DFT results

Ca2Au2Ga3Al [Cm] by r2SCAN meta-GGA → energy of formation -0.6 eV/atom
MgSn [Pm-3m] by WC → energy of formation -0.1 eV/atom
Rh2Ag [P-3m1] by DFT (PBEsol) → energy of formation 0.2 eV/atom
TlSiP [R3m] by SCAN → energy of formation 0.2 eV/atom
TiFe4In [F-43m] by MACE-MPA-0 (machine-learned potential) → energy of formation -0.1 eV/atom
HfAu4Zn [C2/m] by vdW-DF-cx (remark: doubtful: it includes the strain energy of another functional's geometry) → energy of formation -0.4 eV/atom
Co7Pb [I4/mmm] by r2SCAN meta-GGA (remark: doubtful) → energy of formation 0.2 eV/atom
UCuSb [P63/mmc] by DFT-LDA → energy of formation 0.0 eV/atom
CsSnBiBr6 [P-31c] by HSE06 hybrid DFT → energy of formation -1.1 eV/atom
SnAt2 [R-3m] by AM05 (remark: doubtful: it includes the strain energy of another functional's geometry) → energy of formation -0.6 eV/atom
Ti6Ga2O [Fm-3m] by SevenNet-0 (machine-learned potential) → energy of formation -0.9 eV/atom
MoWSe6 [P4mm] by AM05 (remark: doubtful: it includes the strain energy of another functional's geometry) → energy of formation 0.2 eV/atom
Zn3BN3 [P4/mmm] by SevenNet-l3i5 (machine-learned potential) → energy of formation 0.0 eV/atom
TiPtAl [P6_3/mmc] by MS-B86bl → energy of formation -1.0 eV/atom
Sb2PBi [I-42d] by DFT-LDA (remark: doubtful: it includes the strain energy of another functional's geometry) → energy of formation 0.2 eV/atom
Sn2HfS6, 2D slab by rSCAN (remark: doubtful: it includes the strain energy of another functional's geometry) → energy of formation -0.9 eV/atom
MgWN2 [P6_3/mmc] by OFR2 → energy of formation -1.1 eV/atom
Pb5Ge6C [Pm] by rSCAN (remark: doubtful: it includes the strain energy of another functional's geometry) → energy of formation 0.4 eV/atom
Ni5PdSi3 [Amm2] by r2SCAN+rVV10 → energy of formation -0.5 eV/atom
LaScOS2 [P4/nmm] by vdW-DF-cx → energy of formation -2.8 eV/atom
Zr2NiAs2 [P6_3/mmc] by DFT (PBEsol) → energy of formation -1.1 eV/atom
Y2TaN3O [Immm] by DFT (PBEsol) → energy of formation -1.8 eV/atom
FrKLuAgCl6 [F-43m] by TM → energy of formation -1.9 eV/atom
Fe10Ga5Sn [Immm] by DFT-LDA (remark: doubtful: it includes the strain energy of another functional's geometry) → energy of formation -0.1 eV/atom